First-principles data

DFT (r2SCAN) run on sinoite (Si2N2O), defect pair of an O monovacancy and B on the Si site finished: transition level above valence band (+1/0) = 2.06 eV, transition level above valence band (0/-1) = 3.29 eV
r²SCAN+rVV10 with HSE06 band edges run on La3Cu3Bi4 in I-43d, Zr on the La site finished: transition level above valence band (+1/0) = 0.53 eV, transition level below conduction band (+1/0) = 0.01 eV
hybrid DFT (HSE06) run on KAsF6 in R-3m, O on the F site finished: transition level above valence band (+2/+1) = 0.55 eV, transition level below conduction band (+2/+1) = 7.41 eV, transition level above valence band (+1/0) = 1.54 eV, transition level below conduction band (+1/0) = 6.42 eV, transition level above valence band (0/-1) = 4.77 eV, transition level below conduction band (0/-1) = 3.19 eV
r²SCAN with HSE06 band edges run on LiAg2PS4 in I-42m, Cl on S's site finished: transition level above valence band (+1/0) = 1.05 eV, transition level below conduction band (+1/0) = 1.72 eV, transition level above valence band (0/-1) = 1.24 eV, transition level below conduction band (0/-1) = 1.52 eV
DFT (r2SCAN) run on 2H-AlN, defect pair of a N monovacancy and Si on the Al site (remark: Si_Al–v_N(+4) may not be converged) finished: transition level above valence band (+4/+2) = -0.09 eV
r²SCAN with HSE06 band edges run on Sr6CaHf(BO3)6 in R-3, Al on the Hf site (remark: further charges may be stable) finished: transition level above valence band (0/-1) = 1.54 eV, transition level below conduction band (0/-1) = 4.92 eV
hybrid DFT (HSE06) run on Zn8Se7S in F-43m, interstitial Se finished: transition level above valence band (+2/+1) = 0.26 eV, transition level below conduction band (+2/+1) = 2.20 eV, transition level above valence band (+1/0) = 0.36 eV, transition level below conduction band (+1/0) = 2.10 eV
r²SCAN+rVV10 with HSE06 band edges run on Te2SeO7 in Pmn2_1, Cu at an interstitial site (remark: further charges may be stable) finished: transition level above valence band (+2/0) = 1.57 eV, transition level below conduction band (+2/0) = 2.98 eV, transition level above valence band (0/-1) = 1.94 eV, transition level below conduction band (0/-1) = 2.61 eV
DD-RSH-CAM run on CaH2P2O7 in C2/c, Cl on the O site, site 8f at 0.19 0.17 0.17 finished: transition level above valence band (+1/-1) = 6.52 eV, transition level below conduction band (+1/-1) = 4.17 eV
PBE0 run on β-Ga2O3 in C2/m, Li on Ga's site next to interstitial Li (remark: the host may rearrange around Li_Ga–Li_i(+2)) finished: transition level above valence band (+2/+1) = 1.05 eV
r²SCAN with HSE06 band edges run on orthorhombic BaSiO3, O monovacancy, site 4a at 0.24 0.08 0.9 (remark: further charges may be stable) finished: transition level above valence band (+2/0) = 3.60 eV, transition level below conduction band (+2/0) = 2.78 eV, transition level above valence band (0/-1) = 6.09 eV, transition level below conduction band (0/-1) = 0.29 eV
hybrid DFT (HSE06) run on Rb3Ac2BiS6 in C2/m, Ac-on-Rb antisite, site 4g at 0 0.33 0 (remark: further charges may be stable) finished: transition level above valence band (+2/0) = 2.72 eV, transition level below conduction band (+2/0) = 1.04 eV